| compound | symmetry | functional | result |
|---|---|---|---|
| ThRh2Ga | P63/mmc, #194 | r2SCAN | interband ε2 (0.5 eV) 72; interband ε2 (0.75 eV) 47; interband ε2 (1 eV) 30; interband ε2 (1.25 eV) 24; interband ε2 (1.5 eV) 25; interband ε2 (2 eV) 19 |
| Ca2Ni2Rh | Immm, #71 | r2SCAN | interband ε2 (3 eV) 10; interband ε2 (5 eV) 4.7 |
| IrCu2Zn6 | P-3m1, #164 | r2SCAN | interband ε2 (3 eV) 11; interband ε2 (5 eV) 7.8 |
| Co2TaAl | P4/mmm, #123 | r2SCAN | interband ε2 (3 eV) 19; interband ε2 (5 eV) 13 |
| VMnPtGa | F-43m, #216 | r2SCAN | interband ε2 (0.5 eV) 23; interband ε2 (0.75 eV) 3.9; interband ε2 (1 eV) 2.1; interband ε2 (1.25 eV) 5.1; interband ε2 (1.5 eV) 9.6; interband ε2 (2 eV) 21 |
| Pd8In2S | P4/mmm, #123 | r2SCAN | interband ε2 (0.5 eV) 38; interband ε2 (0.75 eV) 69; interband ε2 (1 eV) 61; interband ε2 (1.25 eV) 45; interband ε2 (1.5 eV) 35; interband ε2 (2 eV) 23 |
| Sr2MgZn3In4 | P-4m2, #115 | r2SCAN | interband ε2 (0.5 eV) 37; interband ε2 (0.75 eV) 20; interband ε2 (1 eV) 14; interband ε2 (1.25 eV) 14; interband ε2 (1.5 eV) 19; interband ε2 (2 eV) 21 |
| Y5NiGa2 | Pbam, #55 | r2SCAN | interband ε2 (0.5 eV) 62; interband ε2 (0.75 eV) 41; interband ε2 (1 eV) 35; interband ε2 (1.25 eV) 28; interband ε2 (1.5 eV) 21; interband ε2 (2 eV) 15 |
| Mo6GaAl | Pm-3, #200 | r2SCAN | interband ε2 (0.5 eV) 53; interband ε2 (0.75 eV) 70; interband ε2 (1 eV) 53; interband ε2 (1.25 eV) 50; interband ε2 (1.5 eV) 39; interband ε2 (2 eV) 31 |
| Pd5CdP | P4/mmm | r2SCAN | interband ε2 (3 eV) 11; interband ε2 (5 eV) 4.2 |
| In6Ga2Bi | C2/m, #12 | r2SCAN | interband ε2 (3 eV) 7.8; interband ε2 (5 eV) 1.7 |
| Au6GeBi2 | P-3m1 | r2SCAN | interband ε2 (0.5 eV) 64; interband ε2 (0.75 eV) 72; interband ε2 (1 eV) 48; interband ε2 (1.25 eV) 35; interband ε2 (1.5 eV) 33; interband ε2 (2 eV) 27 |
| Y2SbTe | R3m | r2SCAN+rVV10 | interband ε2 (3 eV) 10; interband ε2 (5 eV) 9.1 |
| HfZrRh | P4/nmm, #129 | r2SCAN | interband ε2 (0.5 eV) 76; interband ε2 (0.75 eV) 48; interband ε2 (1 eV) 28; interband ε2 (1.25 eV) 24; interband ε2 (1.5 eV) 25; interband ε2 (2 eV) 28 |
| Ti4RhIn3 | P4/mmm, #123 | r2SCAN | interband ε2 (3 eV) 14; interband ε2 (5 eV) 17 |
| Ca5Ag4Ga | P4/mmm, #123 | r2SCAN | interband ε2 (0.5 eV) 58; interband ε2 (0.75 eV) 25; interband ε2 (1 eV) 9.4; interband ε2 (1.25 eV) 6.2; interband ε2 (1.5 eV) 7.6; interband ε2 (2 eV) 6.8 |
| TaMn2B4 | Immm, #71 | r2SCAN | interband ε2 (3 eV) 14; interband ε2 (5 eV) 10 |
| Mg2Ni2Ga | C2/c, #15 | r2SCAN | interband ε2 (0.5 eV) 89; interband ε2 (0.75 eV) 66; interband ε2 (1 eV) 33; interband ε2 (1.25 eV) 27; interband ε2 (1.5 eV) 28; interband ε2 (2 eV) 17 |
| BaZn2Ga3 | P6/mmm, #191 | r2SCAN | interband ε2 (3 eV) 13; interband ε2 (5 eV) 4.1 |
| Nb4RuIr3 | Pmmm | r2SCAN | interband ε2 (0.5 eV) 58; interband ε2 (0.75 eV) 28; interband ε2 (1 eV) 16; interband ε2 (1.25 eV) 8.5; interband ε2 (1.5 eV) 8.1; interband ε2 (2 eV) 29 |
| Nb3N | Pnma | r2SCAN | interband ε2 (0.5 eV) 94; interband ε2 (0.75 eV) 60; interband ε2 (1 eV) 43; interband ε2 (1.25 eV) 38; interband ε2 (1.5 eV) 36; interband ε2 (2 eV) 29 |
| YAuAl3 | Pnma, #62 | r2SCAN | interband ε2 (0.5 eV) 42; interband ε2 (0.75 eV) 39; interband ε2 (1 eV) 36; interband ε2 (1.25 eV) 32; interband ε2 (1.5 eV) 28; interband ε2 (2 eV) 28 |
| TiTa3Mo4 | P4/mmm, #123 | r2SCAN | interband ε2 (3 eV) 19; interband ε2 (5 eV) 17 |
| Mg6In5Al | Immm, #71 | r2SCAN | interband ε2 (3 eV) 6.5; interband ε2 (5 eV) 1.2 |